m-phase HfO2(001) contacted on both sides by Ti3AlC(001), added Y atom (bonded to 6 O at 2.16 to 2.46 Å and 1 Al at 3.41 Å; 2.9 Å into the monoclinic HfO2(001) from the electrode's outer plane) at Y on Hf's site (2.9 Å into the monoclinic HfO2(001) from the electrode's outer plane) in a stack by r²SCAN ΔSCF (remark: atoms' shifts narrowly missed their lab check; one small model of the interface; the stack's own moments are left out; a final state screened by an electron from the metal, up to 1 eV under the poorly screened one; the oxide's binding energies are probably too high) -> difference of the Y 3d binding energy from that of gaseous YF3 (the solid's counted from the Fermi level, and the gas's from the vacuum level) -8.30 eV